First-principles data

[Boltzmann transport at a constant relaxation time (r2SCAN's bands fitted to HSE06's, with spin-orbit coupling)] orpiment (As2S3) in No. 14, temperature: 600, bands: hse06, doping: 21: CRTA Seebeck coefficient α at an n-type doping level of 10²¹ cm⁻³ and 600 K = -123 uV/K, conductivity mass for n-type doping of 10²¹ cm⁻³ at 600 K = 2.00 m_0, Nv*K* (n-type, n = 10²¹ cm⁻³, T = 600 K) = 1.3, maximum n-type power factor at 600 K (τ = 10 fs) = 23.7 μW/(cm K²), best-axis power factor S²σ at optimal electron doping at 600 K for a relaxation time of 10 fs = 25.5 μW/(cm K²), n-type power factor anisotropy at 600 K (best-axis peak over worst-axis value at the same doping) = 1.2